formula; symmetry; method; result
trigonal KNb6Se8; P-3, no. 147; r2SCAN; volume 20.9 Å³ per atom
tetragonal Hg2Cd; I4/mmm, no. 139; r2SCAN; magnetization M 0.00 Bohr magnetons per atom